Computed values

Compound & Space group & System & Functional & Remark & Result \\
\hline
Sc$_{5}$PSe$_{4}$ (100) & I4/m & 4.3 Å thick film & r²SCAN & doubtful & density of states within about 0.2 eV of the Fermi level 0.658 states/eV per atom \\
Co3Al2Si & P4/mmm & - & HISS & - & density of states within about 0.2 eV of the Fermi level 0.242 states/eV per atom; spin polarisation near the Fermi level -0.93 %; largest spin moment on one atom 1.058 μB \\
Cr$_{5}$Al & P4/mmm & - & GGA-PBEsol & doubtful & density of states within about 0.2 eV of the Fermi level 0.530 states/eV per atom; spin polarisation near the Fermi level -11.64 %; shear modulus (Hill average) 120.3 GPa; Young's modulus (Hill average) 297.0 GPa; elastic constant C11 382.5 GPa; elastic constant C12 72.68 GPa \\
IrCoNi$_{2}$Al$_{4}$ (100) & I4mm & 10.0 Å thick film & vdW-DF-cx & - & density of states within about 0.2 eV of the Fermi level 0.511 states/eV per atom \\